Simulation summary

α-cristobalite SiO2(101) with 4.9 Q3 silanols (single Si-OH) per nm², reaction O-Mn(EtCp)* + HCOOH → O-Mn(O2CH)* + EtCpH (co-reactant's ligand exchange; following O-H* + Mn(EtCp)2 → O-Mn(EtCp)* + EtCpH; the grafted Mn is bonded to one O and one OH of the surface), 1.63 nm² simulation cell / rev-vdW-DF2//r²SCAN+rVV10 (remark: not checked against measurements) / E_ads before reaction (negative = bound): -0.86 eV / E(separated products) − E(separated reactants): -0.35 eV / pre-desorption reaction energy, from separated reactants to adsorbed products: -1.25 eV / ΔE_des of the gaseous product: 0.90 eV